YRhGa in Pnma by r2SCAN -> unscreened Drude plasma frequency ħω_p 3.03 eV, minimum Drude plasma frequency over polarization directions 2.56 eV, lowest plasmon frequency 14.38 eV, solar absorptance of an opaque sample 46 %, luminous transmittance of a 10 nm thick film 25 %, energy width ΔE of the hyperbolic window 0.00 eV